| Crystal | Space group | Case | Theory | Surface energy [J/m²] |
|---|---|---|---|---|
| PrNiGe2 (praseodymium nickel germanide) | Cmcm, #63 | (001)-oriented surface, treated as non-magnetic | r2SCAN meta-GGA | 1.1 |